Calculated properties

r2SCAN+rVV10 predicts that a neutral oxygen interstitial in BaH₄O₃ (Pmc2₁) (pure-element reservoirs, 32-atom supercell) (remark: doubtful: it includes the strain energy of another functional's geometry) has a ΔE_f of 0.77 eV.
HSE06 hybrid DFT predicts that a tin substitutional on gallium in chalcopyrite GaAgSe₂ (1 in every 8 substituted) (remark: doubtful: it includes the strain energy of another functional's geometry) has an energy of substitution of 1.74 eV.
r2SCAN-L predicts that SnSiO4 (P63) has a V/N of 18.9 Å^3/atom.
Experiment gives undoped Cu3N (anti-ReO3, Pm-3m) an optical gap of 1.92 eV (UV-vis absorption). HSE06 hybrid DFT predicts that Si substituting for N in Cu3N (Pm-3m) (11.1% Si) has a calculated widest gap in the density of states around E_F of 0.314 eV, a calculated HOMO-LUMO gap of 0.293 eV, a net spin magnetisation per cell of 1 μB and a maximum atom-resolved spin moment of 0.160 μB.
r2SCAN+D4 predicts that Zn₄CdTe₅ (Cm) has a formation energy from the elements of -0.54 eV atom⁻¹.
HSE06 hybrid DFT gives an antimony substitutional on tin (site 4 of 5) in Sn₇Ge₂Si₇ (P2) (1 in every 14 substituted) an energy of substitution of 0.75 eV.
DFT (PBEsol) gives the CuAuNi₂(100) surface (I-4m2) (7.3 Å thick film) a net magnetic moment μ of 0.23 μB/atom.
MACE-MPA-0 (machine-learned potential) predicts that a neutral copper-on-cobalt antisite defect (11-fold site) in Al₃Cu₄PtCo₂ (P3m1) (pure-element reservoirs, 30-atom supercell) has a ΔE_f of -0.33 eV.
r2SCAN meta-GGA gives a neutral silicon vacancy in ZnPt₂CaSi (P4/nmm) (supercell of 30 atoms) a mean outward displacement of first-shell atoms from the defect site of 0.042 angstrom and a largest displacement of a host atom of 0.218 angstrom.
DFT (PBEsol) gives an antimony substitutional on tellurium in ZnHgTe₂ (I-42d) (1 in every 16 substituted) an energy of substitution of 1.07 eV.
PET-OMat-S (machine-learned potential) gives Mn₇AsP₃ (P-6m2) a G_Hill of 73.60 GPa, an aggregate Young's modulus Y (VRH) of 187.9 GPa, a C11 of 249.1 GPa, a C12 of 93.80 GPa, a C13 of 101.4 GPa and a C33 of 182.3 GPa.
DFT (PBEsol) gives the SnFeCu₂S₄(100) surface (I-42m) (10.8 Å thick film) (remark: not the ground state) an E_surf of 0.80 J/m².
r2SCAN meta-GGA gives the (001) surface of PdAu3Sn6 (P21/c) (4.8 Å film) a density of electronic states g(E) within roughly 0.2 eV on either side of the Fermi level of 0.404 states/eV per atom.
HISS predicts that the (110) surface of TaNbMoMn (P4mm) (6.6 Å film) has a maximum atom-resolved spin moment of 4.069 μB.
r2SCAN meta-GGA predicts that Zn2SnSiN4 (Pmn21) has a V/N of 11.7 Å^3/atom.
r2SCAN+SOC gives InBa₂Te₄ (P2₁/m) a density of electronic states g(E) within roughly 0.4 eV on either side of the Fermi level of 0.082 states/eV per atom.